Simulation summary

Calculations on a Ga atom (bonded to 5 O at 1.88 to 2.25 Å) in amorphous Ga2O3 (a-Ga2O3) (sample 8, generated by quenching, no defect introduced) with LAK on r2SCAN geometries (remark: such values missed their lab check; a learned potential made the glass) yield a quadrupole interaction constant C_Q of the ⁷¹Ga nucleus of 22.6 MHz.
With LAK on r2SCAN geometries, we obtain for a Ga atom (bonded to 4 O at 1.79 to 1.91 Å) in Ga-Zn-O in the amorphous phase (Ga:Zn at. ratio 5:1) (sample 3, generated by quenching, no defect introduced) (remark: such values missed their lab check; a learned potential made the glass) a quadrupole interaction constant C_Q of the ⁷¹Ga nucleus of -23.7 MHz.